With r2SCAN, we obtain for Hf3RhPd2Ga3 (#174) an ε_2^inter(0.5 eV) of 8.7, an ε_2^inter(0.75 eV) of 9.0, an ε_2^inter(1 eV) of 22, an ε_2^inter(1.25 eV) of 30, an ε_2^inter(1.5 eV) of 26 and an ε_2^inter(2 eV) of 26.
With r2SCAN, we obtain for TaZn2In (P4/mmm) an ε_2^inter(3 eV) of 13 and an ε_2^inter(5 eV) of 16.
With r2SCAN, we obtain for SrZn6Ga2 (#123) an ε_2^inter(3 eV) of 16 and an ε_2^inter(5 eV) of 3.2.
With r²SCAN+rVV10, we obtain for Ba3Ca2As4 (#12) an ε_2^inter(3 eV) of 9.7 and an ε_2^inter(5 eV) of 7.3.
With r2SCAN, we obtain for Ni2GaGe (#4) an ε_2^inter(0.5 eV) of 46, an ε_2^inter(0.75 eV) of 18, an ε_2^inter(1 eV) of 18, an ε_2^inter(1.25 eV) of 36, an ε_2^inter(1.5 eV) of 38 and an ε_2^inter(2 eV) of 24.
Calculations on Mn3SnC (#221) with r2SCAN yield an ε_2^inter(0.5 eV) of 41, an ε_2^inter(0.75 eV) of 39, an ε_2^inter(1 eV) of 41, an ε_2^inter(1.25 eV) of 35, an ε_2^inter(1.5 eV) of 24 and an ε_2^inter(2 eV) of 18.
Calculations on La2Zn4SnGe3 (P-4m2) with r2SCAN yield an ε_2^inter(0.5 eV) of 46, an ε_2^inter(0.75 eV) of 43, an ε_2^inter(1 eV) of 39, an ε_2^inter(1.25 eV) of 30, an ε_2^inter(1.5 eV) of 30 and an ε_2^inter(2 eV) of 27.
Calculations on Ga5Sn (#65) with r2SCAN yield an ε_2^inter(3 eV) of 6.0 and an ε_2^inter(5 eV) of 1.2.
Calculations on Ba2GaSi3 (#69) with r2SCAN yield an ε_2^inter(0.5 eV) of 25, an ε_2^inter(0.75 eV) of 25, an ε_2^inter(1 eV) of 29, an ε_2^inter(1.25 eV) of 15, an ε_2^inter(1.5 eV) of 7.9 and an ε_2^inter(2 eV) of 6.0.
Calculations on cubic perovskite SrTaO3 (#221) with r2SCAN yield an ε_2^inter(3 eV) of 0.37 and an ε_2^inter(5 eV) of 0.44.
Calculations on K6InO4 (#186) with r2SCAN yield an ε_2^inter(3 eV) of 0.11 and an ε_2^inter(5 eV) of 1.2.
Calculations on LaScIn6 (#123) with r2SCAN yield an ε_2^inter(0.5 eV) of 63, an ε_2^inter(0.75 eV) of 37, an ε_2^inter(1 eV) of 38, an ε_2^inter(1.25 eV) of 43, an ε_2^inter(1.5 eV) of 38 and an ε_2^inter(2 eV) of 24.